## SiH2Cl adsorbed on Si-terminated CoSi2(111) precovered with 3.4 (EtCp) per nm², 1.49 nm² cell
RPBE//rev-vdW-DF2 results
remark: the same calculation in rev-vdW-DF2 missed its lab check on clean surfaces; the layer has a lower arrangement that the search missed
reaction energy to form it from the gases SiH4, HCl and H2: -0.14 eV

## CHCHCCHCCH/Ir(100)
optB88-vdW//rev-vdW-DF2 results
remark: the same calculation in rev-vdW-DF2 missed its lab check
formation energy ΔEf with respect to gaseous CH4 and H2: 4.67 eV

## CH2CHCH adsorbed on Al/Ir-terminated IrAl(110) precovered with 5.9 AlCl per nm², 1.02 nm² cell
r²SCAN+rVV10//rev-vdW-DF2 results
remark: the same calculation in rev-vdW-DF2 missed its lab check on clean surfaces; the layer rearranges into a higher form than its reference, and a lower one may exist
formation energy ΔEf with respect to gaseous CH4 and H2: 4.21 eV
change in adsorbate binding energy from the clean surface (positive = weakened, negative = strengthened): 1.16 eV

## CHOH on Ru(10-15) with 8.9 preadsorbed O atoms per nm², slab area 1.35 × 10⁻¹⁴ cm² per cell
r²SCAN+rVV10//rev-vdW-DF2 results
remark: the same calculation in rev-vdW-DF2 missed its lab check on clean surfaces; the search may have missed a lower arrangement of the layer
reaction energy to form it from the gases CH4, H2O and H2: 1.40 eV
change in adsorbate binding energy from the clean surface (positive = weakened, negative = strengthened): 0.49 eV